Calculated properties

Task: estimate the r2SCAN shifted to the HSE06 gap result for strontium germanate [P21/c].
Answer: static refractive index n(0) 1.74, optical permittivity ε_opt 3.03, n(589 nm) 1.76, long-wavelength refractive-index anisotropy 0.048, optical birefringence at 589 nm 0.049 and Abbe number 48

Q: What does r2SCAN+U shifted to the HSE06 gap give for NaAg2UCl8 [P-1]?
A: The static refractive index n(0) is 1.89, the optical permittivity ε_opt is 3.59, the n(589 nm) is 1.87, the long-wavelength refractive-index anisotropy is 0.121, the optical birefringence at 589 nm is 0.564 and the photon energy at which the direct absorption coefficient reaches 1 μm⁻¹ is 1.92 eV.

Task: estimate the r2SCAN+rVV10 shifted to the HSE06 gap result for Tl3Pb2UTe6 [C2/m].
Answer: static refractive index n(0) 3.86, optical permittivity ε_opt 14.9, n(589 nm) 4.06, long-wavelength refractive-index anisotropy 0.148, optical birefringence at 589 nm 0.247 and photon energy at which the direct absorption coefficient reaches 1 μm⁻¹ 0.93 eV

Q: What does r2SCAN shifted to the HSE06 gap + SOC give for Sr4BiO(PO4)3 [P21/m]?
A: The static refractive index n(0) is 1.76, the optical permittivity ε_opt is 3.09, the n(589 nm) is 1.78, the long-wavelength refractive-index anisotropy is 0.037, the optical birefringence at 589 nm is 0.040 and the Abbe number is 42.

Task: estimate the r2SCAN+U shifted to the HSE06 gap result for KCo2ScF8 [C2/m].
Answer: static refractive index n(0) 1.47, optical permittivity ε_opt 2.16, n(589 nm) 1.48, long-wavelength refractive-index anisotropy 0.020, optical birefringence at 589 nm 0.021 and Abbe number 66

Q: What does r2SCAN shifted to the HSE06 gap give for Zn2GeSiAs4 [I-4]?
A: The static refractive index n(0) is 3.33, the optical permittivity ε_opt is 11.1, the n(589 nm) is 4.05, the long-wavelength refractive-index anisotropy is 0.031, the optical birefringence at 589 nm is 0.146 and the photon energy at which the direct absorption coefficient reaches 1 μm⁻¹ is 1.63 eV.

Task: estimate the r2SCAN+rVV10 shifted to the HSE06 gap result for C5H18B9N [P-1].
Answer: static refractive index n(0) 1.82, optical permittivity ε_opt 3.30, n(589 nm) 1.87, long-wavelength refractive-index anisotropy 0.224, optical birefringence at 589 nm 0.270 and Abbe number 21

Task: estimate the r2SCAN shifted to the HSE06 gap + SOC result for Li2GeAt4 [C2/m].
Answer: static refractive index n(0) 2.85, optical permittivity ε_opt 8.15, n(589 nm) 3.63, long-wavelength refractive-index anisotropy 0.141, optical birefringence at 589 nm 0.423 and photon energy at which the direct absorption coefficient reaches 1 μm⁻¹ 1.59 eV

Task: estimate the r2SCAN+U+rVV10 shifted to the HSE06 gap result for RbPbCrCl6 [P312].
Answer: static refractive index n(0) 1.80, optical permittivity ε_opt 3.24, n(589 nm) 1.85, long-wavelength refractive-index anisotropy 0.066, optical birefringence at 589 nm 0.076 and Abbe number 23

Task: estimate the r2SCAN shifted to the HSE06 gap result for CsTaV2O8 [P21/m].
Answer: static refractive index n(0) 1.96, optical permittivity ε_opt 3.83, n(589 nm) 2.02, long-wavelength refractive-index anisotropy 0.045, optical birefringence at 589 nm 0.046 and Abbe number 21

Q: What does r2SCAN shifted to the HSE06 gap give for Y2ReO5 [I4/m]?
A: The static refractive index n(0) is 2.33, the optical permittivity ε_opt is 5.42, the n(589 nm) is 2.54, the long-wavelength refractive-index anisotropy is 0.214, the optical birefringence at 589 nm is 0.188 and the photon energy at which the direct absorption coefficient reaches 1 μm⁻¹ is 2.10 eV.

Q: What does r2SCAN+rVV10 shifted to the HSE06 gap give for CsPH [P1]?
A: The static refractive index n(0) is 1.90, the optical permittivity ε_opt is 3.61, the n(589 nm) is 2.01, the long-wavelength refractive-index anisotropy is 0.183, the optical birefringence at 589 nm is 0.243 and the Abbe number is 9.6.

Task: estimate the r2SCAN+rVV10 shifted to the HSE06 gap result for Tl3PmHo2Se6 [C2/m].
Answer: static refractive index n(0) 2.74, optical permittivity ε_opt 7.52, n(589 nm) 3.00, long-wavelength refractive-index anisotropy 0.083, optical birefringence at 589 nm 0.108 and photon energy at which the direct absorption coefficient reaches 1 μm⁻¹ 2.79 eV

Task: estimate the r2SCAN+U shifted to the HSE06 gap result for BiNiF5 [C2/c].
Answer: static refractive index n(0) 1.64, optical permittivity ε_opt 2.70, n(589 nm) 1.67, long-wavelength refractive-index anisotropy 0.035, optical birefringence at 589 nm 0.040 and Abbe number 39

Q: What does r2SCAN+rVV10 shifted to the HSE06 gap give for LaPSe4 [P21/m]?
A: The static refractive index n(0) is 2.52, the optical permittivity ε_opt is 6.33, the n(589 nm) is 2.73, the long-wavelength refractive-index anisotropy is 0.167, the optical birefringence at 589 nm is 0.228 and the photon energy at which the direct absorption coefficient reaches 1 μm⁻¹ is 2.59 eV.

Task: estimate the r2SCAN+rVV10 shifted to the HSE06 gap result for C12H16Cl4N2Pd [C2/m].
Answer: static refractive index n(0) 1.76, optical permittivity ε_opt 3.10, n(589 nm) 1.80, long-wavelength refractive-index anisotropy 0.301, optical birefringence at 589 nm 0.333 and Abbe number 26